Simulation summary

Compound, Space group, Method, Result
ClISn, Pnma, r²SCAN+rVV10, minimum optical phonon frequency at q = 0 21 cm⁻¹; highest zone-centre phonon wavenumber with the longitudinal-optical (LO) correction 248 cm⁻¹
AsMoNaO6, Pca2_1, HSE06, calculated minimum vertical gap between the valence and conduction bands 4.33 eV
BaMgPF, P4/nmm, HSE06, calculated band gap 2.46 eV
Ti2InB2, P-6m2, r2SCAN, ΔHf -0.80 eV/atom
K3MoO3F3, R3, r2SCAN, net magnetization 0.00 Bohr magnetons per atom
Br4NbO2W, Cm, r²SCAN+rVV10, ρ_calc 5.91 g/cm^3; formation energy with respect to competing phases 0 meV/atom; cohesive energy per atom 4.83 eV/atom; electronic DOS g(EF) 0.19 per eV per atom
strontium chromium telluride (SrCrTe2), Cmcm, r²SCAN+rVV10, "electron density-of-states effective mass 0.64 m_0; smallest principal value of the conduction-band effective mass tensor 0.43 m_0; electron effective mass in the heaviest direction 1.29 m_0; energy of the next band above the CBM at the same k-point, relative to the CBM 0.42 eV; hole density-of-states effective mass 0.74 m_0; mh* along the lightest direction 0.29 m_0"
Rb2CuSb, Cmcm, r²SCAN+rVV10, atomic volume 35.2 Å³/atom